First-principles data

Within DFT (r2SCAN), AgInLa₂ (#123) is found to have a Bader volume averaged over La sites of 25.8 Å^3, a Bader volume averaged over Ag sites of 30.6 Å^3 and a Bader volume averaged over In sites of 35.2 Å^3.
Within DFT (r2SCAN), FeRh2Pt6 (P42/mnm) is found to have a Bader volume averaged over Fe sites of 9.3 Å^3, a Bader volume averaged over Rh sites of 13.7 Å^3 and a Bader volume averaged over Pt sites of 15.9 Å^3.
Within DFT (r2SCAN), Fe₂Ge₂NSr₂ (#12) is found to have a Bader volume averaged over Sr sites of 18.6 Å^3, a Bader volume averaged over Fe sites of 14.4 Å^3, a Bader volume averaged over Ge sites of 27.9 Å^3 and a Bader volume averaged over N sites of 15.2 Å^3.
Within DFT (r2SCAN), CrGa₅La (#123) is found to have a Bader volume averaged over La sites of 21.2 Å^3, a Bader volume averaged over Cr sites of 13.5 Å^3 and a Bader volume averaged over Ga sites of 21.2 Å^3.